{"formula": "monoclinic HfO2", "sg": "P21/c", "case": "Mg incorporated on the Hf sublattice neighboring Ti incorporated on the Hf sublattice (MgHf–TiHf), charge 0", "xc": "r2SCAN", "Bader charge of O (one atom 1.2 Å from the defect's centre) [e]": -1.30, "Bader charge of O (one atom 1.9 Å from the defect's centre) [e]": -0.73, "Bader charge of O (one atom 2.3 Å from the defect's centre) [e]": -1.25, "Bader charge of O (one atom 2.6 Å from the defect's centre) [e]": -1.38, "Bader charge of O (one atom 2.9 Å from the defect's centre, the lower in value of 2 sorts there) [e]": -1.33, "Bader charge of O (one atom 2.9 Å from the defect's centre, the higher in value of 2 sorts there) [e]": -1.25}
{"formula": "α-cristobalite SiO2(101) with 4.9 single silanols per nm²", "case": "O atom (in C4H12NO3Si; bonded to H and O; donating an H bond to O) of the adsorbed product of the step O-SiH2(NEt2)* + O3 → O-SiH2(NEtCHMe-OOOH)* (earlier: SiH2(NEt2)2 binds at O-H and loses NEt2 as HNEt2), coverage 0.61 per nm²", "xc": "r²SCAN on r²SCAN+rVV10 geometries", "remark": "the product may have lower forms", "Bader charge of O (ground state) [e]": -0.62}